Q: What does r2SCAN give for Hf$_{3}$Ti$_{2}$Ge$_{3}$ (space group P6$_{3}$/mcm, #193)?
A: The heat of formation is -0.8 eV/atom.

Q: What does r2SCAN+rVV10 give for Sr$_{2}$Te$_{5}$ (space group Cmcm, #63)?
A: The heat of formation is -1.0 eV/atom.

Task: estimate the r2SCAN result for Mg$_{8}$O$_{7}$(O$_{2}$) (space group R$\bar{3}$m, #166).
Answer: heat of formation -2.7 eV/atom

Task: estimate the r2SCANh result for In26CN27 (space group F-43m).
Answer: heat of formation 0.0 eV/atom

Q: What does r2SCAN+rVV10 give for FeGa$_{2}$F$_{9}$ (space group P$\bar{3}$m1, #164)?
A: The heat of formation is -2.8 eV/atom.

Q: What does r2SCAN give for NdPt3Al2 (space group P6/mmm)?
A: The heat of formation is -1.2 eV/atom.

Task: estimate the r2SCAN result for Nb$_{7}$Ru$_{6}$B$_{8}$ (space group P6/m, #175).
Answer: heat of formation -0.7 eV/atom

Task: estimate the r2SCAN+rVV10 result for Sr$_{3}$GaAlP$_{4}$ (space group C2, #5).
Answer: heat of formation -1.1 eV/atom